Task: estimate the optB88-vdW result for Ge2H12B2N2 in P21/c (remark: doubtful).
Answer: hole mass (harmonic mean over directions) 2.094 m_e